Computed values

When Ti2Mo2AlC3 MAX phase is calculated with PBE, the bulk elastic modulus is 225 GPa. When Mn2Rh3Ge (P-3m1) is calculated with r²SCAN+rVV10, the magnetic moment is 1.52 μ_B/atom. When MnSnN2 (Pna2_1) is calculated with r²SCAN, the magnetic moment is 0.00 μ_B/atom. When LuFe2Ge2 (Pbcm) is calculated with r²SCAN, the largest atom-resolved magnetic moment is 2.59 Bohr magnetons, the net magnetization is 0.00 T, the absolute spin polarisation at the Fermi level is 0.0 % and the energy change from FM to the most stable non-FM ordering is -179 meV per magnetic atom. When MgSiO3 (I4_1/a) is calculated with r²SCAN, the magnetic moment is 0.00 μ_B/atom. When CuNb3S6 (Cmc2_1) (non-spin-polarized) is calculated with r²SCAN+rVV10, the density is 4.74 g cm⁻³, the E_coh per atom is 5.46 eV per atom and the electronic density of states at the Fermi level N(EF) is 0.51 per eV per atom. We ran r²SCAN linear response, Monte Carlo on CaFe2S4 (Cccm) and found that its Néel point calculated by the linear-response method is 646 K. We ran r²SCAN on SrLuAlO4 (I4mm) and found that its heat of formation is -3.40 eV per atom.